Computed values

| compound | system | theory | remark | result |
|---|---|---|---|---|
| Si(100)-(2×1) surface with every surface dimer terminated by one H per atom | etch step (*Si)Si(OH)3 + OH(g) → *Si• + Si(OH)4(g) (OH• breaking the last Si-Si back bond; once the site has reacted with 2 H2O), 1.18 nm² cell | RPBE//r2SCAN+rVV10 | not checked against measurements | reaction energy (from the separated reactants to the separated products) -3.74 eV |
| a-SiO2 with an OH site density of 4.1 sites/nm² | reaction O-H* + HfCp2Cl2 → O-Hf(C5H5)Cl2* + CpH (HfCp2Cl2 = dichlorobis(cyclopentadienyl)hafnium) at a full inhibitor layer of (dimethylamino)trimethylsilane (bound by SiMe3(NMe2) + H* → SiC3H9* + C2H7N; 2.8 per nm²), 1.45 nm² cell | rev-vdW-DF2//r2SCAN+rVV10 | not checked against measurements; one patch of a glass that a learned potential made; the slab has a lower form | reaction energy (from the separated reactants to the separated products) 0.92 eV |
| the reaction cyclo[CH(O)CHCHCHCH]* → (Cp)* + O* on Co(0001) | - | optB88-vdW//rev-vdW-DF2 | not checked against measurements | reaction energy (each species adsorbed separately) -1.17 eV |
| the reaction PFO* → PF* + O* on Mo(110) | - | rev-vdW-DF2 | not checked against measurements | reaction energy (each species adsorbed separately) -1.46 eV |
| elementary step *BOC(CH3)(CHC(CH3)(O)) → *acac + *B over Ru(10-11) | acac: acetylacetonate | rev-vdW-DF2 | not checked against measurements | reaction energy (each species adsorbed separately) -0.10 eV |
| elementary step SiClI* + * → SiCl* + I* on tetragonal MoSi2(112) with Si termination | - | RPBE//rev-vdW-DF2 | not checked against measurements; the surface itself rearranges | reaction energy (each species adsorbed separately) -0.40 eV |
| HCHO* → HCO* + H* on Ir(111) already carrying 13.6 × 10¹⁴ F adatoms/cm² | 1.03 nm² cell | optB88-vdW//rev-vdW-DF2 | not checked against measurements | reaction energy (each species adsorbed separately) -0.21 eV |
| a-HfO2 with an OH site density of 6.7 sites/nm² | reaction O-H* + HfCp2Me2 → O-Hf(C5H5)Me2* + CpH (HfCp2Me2 = bis(cyclopentadienyl)dimethylhafnium) at a full inhibitor layer of (dimethylamino)trimethylsilane (bound by SiMe3(NMe2) + H* → SiC3H9* + C2H7N; 2.5 per nm²), 1.19 nm² cell | rev-vdW-DF2//r2SCAN+rVV10 | not checked against measurements; one patch of a glass that a learned potential made | reaction energy (from the separated reactants to the adsorbed products) 0.85 eV; reaction energy (from the separated reactants to the separated products) 1.12 eV |
| Cl-transfer step from adsorbed BHCl to the Rh(211) surface, BHCl* → BH* + Cl* | - | RPBE//rev-vdW-DF2 | not checked against measurements | reaction energy (each species adsorbed separately) -0.83 eV |
| reaction W((CH3)3CN)2(N(CH3)2)2* → W((CH3)3CN)2(N(CH3)2)* + N(CH3)2* on W(110) | - | RPBE//rev-vdW-DF2 | this method puts whole depositions too far uphill | reaction energy (each species adsorbed separately) -1.41 eV |
| bond cleavage in SiI2N(CH3)2* to yield N(CH3)2* and SiI2* on the Si-terminated TiSi(210) slab (bulk cell with b < c < a) | - | r2SCAN+rVV10//rev-vdW-DF2 | not checked against measurements; a bond is so stretched that an adsorbate may be little more than its pieces | reaction energy (each species adsorbed separately) 0.25 eV |
| TiN(111) with a full monolayer of O at the next-layer N lattice sites and 1/3 ML H bonded to O | reaction O-H* + HfCl4 → O-HfCl3* + HCl at a full inhibitor layer of trimethoxy(propyl)silane (bound by Si(nPr)(OMe)3 + H* → SiC5H13O2* + CH4O; 1.8 per nm²), 1.62 nm² cell | rev-vdW-DF2//r2SCAN+rVV10 | not checked against measurements; other bonds change too | reaction energy (from the separated reactants to the adsorbed products) 0.02 eV |
| reaction C6H6* → cyclo[CCHCHCHCHCH]* + H* on Si-terminated C54-TiSi2(111) | - | optB88-vdW//rev-vdW-DF2 | not checked against measurements | reaction energy (each species adsorbed separately) 0.07 eV |
| the reaction SiH2F* → SiH2* + F* on Ru/Si-terminated CsCl-type RuSi(110) | - | r2SCAN+rVV10//rev-vdW-DF2 | not checked against measurements | reaction energy (each species adsorbed separately) 1.05 eV |
| reaction Ta((CH3)3CN)(N(CH3)2)2(NH)* → Ta((CH3)3CN)(N(CH3)2)2* + NH* on N-terminated ε-TaN(10-11) | - | r2SCAN+rVV10//rev-vdW-DF2 | this method puts whole depositions too far uphill | reaction energy (each species adsorbed separately) -1.19 eV |
| dissociation of adsorbed CH3N(CH3)CH2CN(CH)CH3 into adsorbed CH3N(CH2)CH2CN(CH)CH3 and H on the Al/Co-terminated CoAl(110) surface | - | r2SCAN+rVV10//rev-vdW-DF2 | not checked against measurements; the slab's lower magnetic state isn't used | reaction energy (each species adsorbed separately) -0.55 eV |
| CHCHCCH* → CHCHC* + CH* step on the Ni/Si-terminated NiSi(010) slab (bulk axes ordered b < a < c) | - | RPBE//rev-vdW-DF2 | not checked against measurements | reaction energy (each species adsorbed separately) 0.07 eV |
| amorphous Si3N4, surface groups: 4.3 NH2/nm² + 4.3 NH/nm² | reaction N-H* + HfCp(NMe2)3 → N-Hf(C5H5)(NMe2)2* + HNMe2 (HfCp(NMe2)3 = (cyclopentadienyl)tris(dimethylamido)hafnium) at a full inhibitor layer of methanesulfonic acid (bound by MeSO3H + NH2* → CH3SO3* + NH3; 3.4 per nm²), less one molecule per cell,, 1.16 nm² cell | optB88-vdW//r2SCAN+rVV10 | not checked against measurements; a spectator ligand has slipped on or left its metal; its edge-sharing tetrahedra may be unusually reactive; one patch of a glass that a learned potential made; the slab has a lower form | reaction energy (from the separated reactants to the adsorbed products) 0.70 eV |
| formation of CCCC* and C2* from open-chain C6* on CoSi(100) terminated with both Co and Si atoms | chain-C6: a chain of bare carbon atoms | rev-vdW-DF2 | not checked against measurements | reaction energy (each species adsorbed separately) 0.56 eV |
| C6H6* → c-[CCHCHCHCHCH]* + H* step on the Ni(111) slab | - | r2SCAN+rVV10//rev-vdW-DF2 | not checked against measurements | reaction energy (each species adsorbed separately) 0.71 eV |
| pristine Cu(111) | reaction Hacac → C5H7O2* + H* (by C-H scission; Hacac = acetylacetone (enol)), 0.88 nm² cell | rev-vdW-DF2//r2SCAN+rVV10 | not checked against measurements | reaction energy (from the separated reactants to the adsorbed products) -0.20 eV |
| dissociation of adsorbed CCCC to adsorbed CCC and C on the Al termination of γ-TiAl(110) | - | rev-vdW-DF2 | not checked against measurements | reaction energy (each species adsorbed separately) -0.66 eV |
| a-Al2O3 with an OH site density of 7.2 sites/nm² | reaction OctSH → C8H17S* + H* (by S-H scission; OctSH = 1-octanethiol), 2.22 nm² cell | HSE06-D3(BJ)//r2SCAN+rVV10 | not checked against measurements; one patch of a glass that a learned potential made; the slab has a lower form | reaction energy (from the separated reactants to the adsorbed products) -0.87 eV |
| surface reaction CNH2_ads → NH2_ads + C_ads at the Si-terminated (10-12) surface of TaSi2 | - | optB88-vdW//rev-vdW-DF2 | not checked against measurements; the surface itself rearranges | reaction energy (each species adsorbed separately) -0.54 eV |